GeS2Sc2Te2, 2D sheet by rSCAN (remark: doubtful) => work function 5.38 eV
O3PbSn (Amm2), (001) in-plane biaxial strain of -1.2% by DFT (LDA) => longest O bond length in the first coordination shell 2.081 Å, strain perpendicular to the (001) plane 1.001 %